{"formula": "α-quartz silicon(IV) oxide", "sg": "No. 154", "case": "B_Si-Mg_Si associate, charge 0, C1 symmetry, local vibrational mode: the 4th highest of 4, in a phonon gap", "xc": "DFT-r2SCAN", "remark": "its lab check passed, but had no case like this; may lie within the host's longitudinal optical band", "harmonic vibrational frequency [cm⁻¹]": 886, "harmonic LVM frequency for ¹⁰B instead of ¹¹B at the defect B site [cm⁻¹]": 892}
{"formula": "bare Si(001)-2×1", "case": "band of the bend of SiH bonded to two Cl and Ge (the lower in wavenumber of 2 such; one mode per cell) at the reacting site after the step SiH2Cl2(g) → SiHCl2* + H* (at neighbouring atoms of two dimers in one row (bare Ge and bare Ge)), cell area 2.4 nm²", "xc": "DFT-PBEsol", "remark": "the product may have lower forms", "harmonic frequency [cm⁻¹]": 690}
{"formula": "β-trisilicon tetranitride", "case": "Mg_Si-Mg_Si associate, charge -2, C1 symmetry, local vibrational mode: the highest of 2 found about its light atoms, mostly of atoms other than the defect's Mg", "xc": "PBEsol at r²SCAN's lattice", "remark": "the defect has a further local mode, which wasn't calculated; further local modes may be missing", "harmonic vibrational frequency [cm⁻¹]": 1235}